Simulation summary

Q: What does r2SCAN ΔSCF give for a Ga atom (with a share of the trapped electrons; neighbours O at 1.89, 1.95 and 1.95 Å; nearest metal In at 2.66 Å; 1.56 Å from the defect) at an O vacancy holding one H (charge -1; as H on metal; the missing O was bonded to 1 In, 1 Ga and 1 Zn; nearest metals Ga at 1.6 Å, In at 1.9 Å, Zn at 1.9 Å, Ga at 3.2 Å and In at 3.5 Å) in amorphous InGaZnO4 generated with a cooling rate of 3 K/ps (remark: not checked against measurements; a learned potential made the glass; metals trap two of the electrons, and in HSE06 such forms are almost never as stable as charge +1; includes a lasting rearrangement of the glass; without the cell's charged background, about 0.2 eV higher per unit of positive charge)?
A: The XPS chemical shift ΔE_b of the Ga 2p level relative to its mean in the defect-free film is -0.15 eV.

Q: What does PBEsol on HSE06 geometries give for a complex of a Si atom occupying a Zr lattice site and a Ti atom occupying a Zr lattice site in monoclinic ZrO2 [P2_1/c, No. 14] (charge +1, spin 1/2, about C1 symmetry, nucleus: Zr with 7 O at 2.02 to 2.46 Å, 2.12 Å from the atom with the most spin) (remark: a lower, rearranged state exists)?
A: The quadrupolar coupling constant of ⁹¹Zr is 37.8 MHz and the net unpaired spin inside the atomic Voronoi polyhedron is -0.011 electrons.

Q: What does DD-RSH-CAM give for Bi on Ca's site in CaF2 [Fm-3m]?
A: The nearest-neighbor Bi-F distance (charge state +3) is 2.05 angstrom, the distance of the Bi atom from the lattice site, charge +3 is 0.01 angstrom, the nearest-neighbor Bi-F distance (charge state +1) is 2.33 angstrom, the distance of the Bi atom from the lattice site, charge +1 is 0.00 angstrom, the nearest-neighbor Bi-F distance (charge state -1) is 2.20 angstrom and the distance of the Bi atom from the lattice site, charge -1 is 0.57 angstrom.

Q: What does PBEsol on HSE06 geometries give for a complex of a C atom occupying an O lattice site and a W atom occupying a Hf lattice site in monoclinic HfO2 [P2_1/c, No. 14] (charge +1, spin 1/2, on the O site with 4 Hf at a mean 2.20 Å, about C1 symmetry, nucleus: O with 3 Hf at 2.15 to 2.29 Å and 1 W at 2.25 Å, 2.56 Å from the atom with the most spin) (remark: this charge is never the stable one)?
A: The isotropic part of the ¹⁷O hyperfine tensor is -15.2 MHz, the ¹⁷O anisotropic hfi parameter (A∥ − a)/2 is -5.84 MHz, the electric quadrupole interaction constant eQV_zz/h of O-17 is -2.39 MHz and the net unpaired spin inside the atomic Voronoi polyhedron is 0.038 electrons.

Q: What does r2SCAN on HSE06 geometries give for Al on Zr's site next to W on Hf's site in HfZrO4 [Pc] (polar orthorhombic phase, Hf and Zr in alternate (001) planes, charge -2, spin 3/2, about C1 symmetry, nucleus: W with 6 O at 2.08 to 2.24 Å, part of the defect and with the most spin)?
A: The net unpaired spin inside the atomic Voronoi polyhedron is 2.145 electrons.

Task: estimate the r²SCAN result for a Zn atom (bonded to 4 O; to 5 O without the defect; 3.13 Å from the defect) at an O vacancy holding one H (charge +1; as H on metal; the missing O was bonded to 4 In; nearest metals In at 2.0 Å, In at 2.4 Å, In at 2.5 Å, In at 2.7 Å and Zn at 3.1 Å) in amorphous In-Zn oxide (In:Zn = 5:1) (remark: such values missed their lab check; a learned potential made the glass).
Answer: C_Q(⁶⁷Zn) 44.8 MHz and η (EFG) 0.42

Task: estimate the LAK on r2SCAN+rVV10 geometries result for 2H-phase MoTe2 (P63/mmc) with 2.08% Ge-for-Te substitution (dopant concentration 5.4×10²⁰ cm⁻³) (bulk layered crystal, periodic array of neutral dopants, at the undoped r2SCAN+rVV10 lattice, no spin-orbit coupling) (remark: not checked against measurements).
Answer: computed ΔE_g on doping (host-like band edges) 0.025 eV

Q: What does binary-encounter-Bethe (BEB) theory on G0W0 levels//ωB97X-D3(BJ) give for gaseous ZrCpBr2 (name: dibromo(cyclopentadienyl)zirconium) (remark: not checked against measurements)?
A: The total electron ionization (EI) cross-section maximum is 25.3 Å² and the electron energy at the ionization cross section maximum is 66 eV.

Task: estimate the r2SCAN ΔSCF on r2SCAN+rVV10 geometries result for an S atom (in SH; bonded to H, and to Ge of the surface) of the adsorbed product of the step H2S → SH* + H* (H2S dissociates at a bond to H) on bare Ge(100), with buckled dimers (p(2×2)) (coverage 0.78 per nm²) (remark: its lab check passed, but had no case like this; the product may have lower forms).
Answer: S 2p3/2 binding energy (referenced to the vacuum level of the adsorbate-free surface, calibrated to one measured line) 166.76 eV

Q: What does r2SCAN+rVV10 give for a wurtzite-type Ga0.67Sc0.33N(0001) capacitor with N-terminated ZrN(111) electrodes at zero bias (8 cation planes thick, ordered alloy with zigzag chains of the rarer cation, rock-salt ZrN strained to fit the film, abrupt single-domain model, planes counted from the interface that the polarization points away from) (remark: not checked against measurements; an electrode reconstructed)?
A: The layer-projected DOS at the Fermi energy, cation layer 1 is 4.6e-05 per eV per cation, the layer-projected DOS at the Fermi energy, cation layer 2 is 1.3e-05 per eV per cation, the layer-projected DOS at the Fermi energy, cation layer 3 is 4e-06 per eV per cation, the layer-projected DOS at the Fermi energy, cation layer 4 is 4.8e-06 per eV per cation, the layer-projected DOS at the Fermi energy, cation layer 5 is 1.8e-05 per eV per cation and the layer-projected DOS at the Fermi energy, cation layer 6 is 0.00014 per eV per cation.

Task: estimate the r2SCAN+rVV10 result for an F atom (bonded to Mo; 3.7 Å above the adsorbate-free surface's top heavy atom; one of 2 alike) of intact adsorbed MoF6 on bare CoSi2(111), ending in a Si-Co-Si trilayer (coverage 0.91 per nm²) (remark: partly dissociated, with a bond stretched by over 18%; at best metastable, as a reacted form is lower).
Answer: length of the F–Mo bond 1.85 angstrom

Q: What does RPBE ΔSCF on r2SCAN+rVV10 geometries give for a surface Ti atom (bonded to 8 Si, and to Cl and Mo of the adsorbate; 0.1 Å above the adsorbate-free surface's top heavy atom) beside reacted MoOCl4 (split into Cl2Mo (on Si and Ti), O (on Si and Ti) and 2 × Cl (on Ti)) on bare C54-TiSi2(001) (coverage 0.64 per nm²) (remark: its lab check passed, but had no case like this; the thin slab distorts; the surface is metastable, as it has a lower form; its calibration, in a metal, may not carry over; other products may be lower)?
A: The binding energy of the Ti 2p3/2 photoemission line (zero at the Fermi level, calibrated using one measured line) is 454.03 eV.

Task: estimate the r2SCAN+rVV10 result for a gain peak (mostly the antisymmetric deformation of CH3 bonded to N; the 2nd highest in wavenumber of 3 such) in the infrared difference spectrum (after less before, reacting groups only, field normal to the surface, 20 cm-1 line width) of the step Hf(NMe2)4 → Hf(NMe2)3* + NMe2* on adsorbate-free Ru(0001) (1.0 nm² cell) (remark: not checked against measurements; the product may have lower forms).
Answer: IR intensity gained per cell (single-line equivalent at equal height) 2.5 km/mol

Q: What does r2SCAN+rVV10 give for the band of the rock of CH3 bonded to C (the highest in wavenumber of 3 such; one mode per cell) at the reacting site after the step O-SiMe3* + AlMe2(OiPr) → O-AlMe(OiPr)* + SiMe4 (earlier: SiMe3(NMe2) binds at O-H and loses NMe2 as HNMe2) on (101)-oriented alpha-cristobalite SiO2 with 4.9 Q3 Si-OH surface sites per nm² (1.6 nm² cell) (remark: such values missed their lab check in r2SCAN+rVV10; the product may have lower forms)?
A: The harm. freq. is 1194 cm^-1 and the harmonic frequency of the deuterated isotopologue (D replacing H) is 1023 cm^-1.

Task: estimate the r2SCAN+rVV10 result for a shorted capacitor of polar (Pca21) Hf0.5Zr0.5O2 (001) between Mo(110) electrodes (8 cation planes thick, ordered alloy, bcc Mo strained to fit the film, abrupt single-domain model, polarization counted from cubic fluorite, polarized from bottom to top, with one added H atom between cation planes 5 and 6 from the bottom, one per 79 Å², neutral cell, planes counted from the interface that the polarization points away from) (remark: not checked against measurements).
Answer: mean QTAIM charge of the cations in cation plane 1 2.43 e, mean QTAIM charge of the cations in cation plane 2 2.67 e, mean QTAIM charge of the cations in cation plane 3 2.67 e, mean QTAIM charge of the cations in cation plane 4 2.67 e, mean QTAIM charge of the cations in cation plane 5 2.67 e and mean QTAIM charge of the cations in cation plane 6 2.67 e

Q: What does optB88-vdW//rev-vdW-DF2 give for the surface reaction Rh(cyclo[CH2CH2CHCHCH2CHCHCH])_ads → Rh_ads + cyclo[CH2CH2CHCHCH2CHCHCH]_ads on Rh(100) (remark: the same calculation in rev-vdW-DF2 missed its lab check; DFT didn't follow the whole path)?
A: The E_a from the adsorbed reactant is 0.91 eV.